formula	system	theory	remark	result
a bilayer of GaSe-type GaInSe2 (Se-Ga-In-Se from the bottom) in AbbA BaaB stacking	sites lettered from the bottom, anions in capitals	rev-vdW-DF2	not checked against measurements; sensitive to the choice of valence shells	vertical distance between the nearest atomic planes of adjacent layers 3.156 Å
a bilayer of PtSSe (Se-Pt-S from the bottom) on HfS2 in AbC AbC stacking	sites lettered from the bottom, anions in capitals, strained to a common lattice	r2SCAN+rVV10	not checked against measurements	vertical distance between the nearest atomic planes of adjacent layers 3.072 Å; electrostatic potential jump from the vacuum below to the vacuum above -743.8 mV; interlayer shear phonon frequency with the layers treated as rigid 15.9 cm⁻¹; interlayer breathing frequency ω_LB in the rigid-layer model 27.8 cm⁻¹; interlayer charge transfer (electrons moved from the lower to the upper layer) 0.46 ×10¹² cm⁻²
HfSSe monolayer on a GaSe monolayer in AbbA BcA stacking, with HfSSe ordered Se-Hf-S from the bottom	sites labeled bottom to top, uppercase for anions and lowercase for cations, strained to the same lattice parameter	r2SCAN+rVV10	not checked against measurements	vertical distance between the nearest atomic planes of adjacent layers 3.228 Å; electrostatic potential jump from the vacuum below to the vacuum above 6.2 mV; interlayer shear phonon frequency with the layers treated as rigid 13.7 cm⁻¹; interlayer breathing frequency ω_LB in the rigid-layer model 26.6 cm⁻¹; interlayer charge transfer (electrons moved from the lower to the upper layer) 1.53 ×10¹² cm⁻²
bilayer of GaSe-type GaInSe2 (Se-In-Ga-Se from the bottom) on ZrSe2 in AbC AccA stacking	sites labeled bottom to top, uppercase for anions and lowercase for cations, strained to the same lattice parameter	optB86b-vdW	not checked against measurements; sensitive to the choice of valence shells	vertical distance between the nearest atomic planes of adjacent layers 3.051 Å
bilayer of GaSe-type GaInS2 (S-Ga-In-S from the bottom) on GaSe in AbbA BccB stacking	sites labeled bottom to top, uppercase for anions and lowercase for cations, strained to the same lattice parameter	r2SCAN+rVV10	not checked against measurements	vertical distance between the nearest atomic planes of adjacent layers 3.212 Å; electrostatic potential jump from the vacuum below to the vacuum above -407.6 mV; interlayer shear phonon frequency with the layers treated as rigid 14.4 cm⁻¹; interlayer breathing frequency ω_LB in the rigid-layer model 25.8 cm⁻¹; interlayer charge transfer (electrons moved from the lower to the upper layer) 1.10 ×10¹² cm⁻²
AbC AbC stacking configuration of the parallel CdCl2-on-HfSe2 bilayer	sites labeled bottom to top, uppercase for anions and lowercase for cations, strained to the same lattice parameter	rev-vdW-DF2	not checked against measurements; sensitive to the choice of valence shells	vertical distance between the nearest atomic planes of adjacent layers 3.040 Å